Computed values

Sc segregated at the Σ9 (221)[1-10] symmetric tilt grain boundary in bcc Mo (one solute atom per 0.89 nm²) was studied in PBEsol (remark: only its sign in r2SCAN was checked against measurements), where its Rice-Wang change in work of separation per solute atom, solute left in its as-cleaved position (negative if embrittling) equals -0.08 eV.
Within r2SCAN, a Ga atom (bonded to 5 O; to 6 O without the defect; 3.99 Å from the defect) at an O vacancy holding one H (charge -1; as H on metal; the missing O was bonded to 4 In; nearest metals In at 2.0 Å, In at 2.1 Å, In at 2.3 Å, In at 2.4 Å and In at 3.8 Å) in amorphous In-Ga oxide (In:Ga = 1:1) (remark: such values missed their lab check; a learned potential made the glass; it may ionize in a larger cell; metals trap two of the electrons, and in HSE06 such forms are almost never as stable as charge +1) is found to have a quadrupole interaction constant C_Q of the ⁷¹Ga nucleus of 29.1 MHz and an electric-field-gradient (EFG) asymmetry η of 0.52.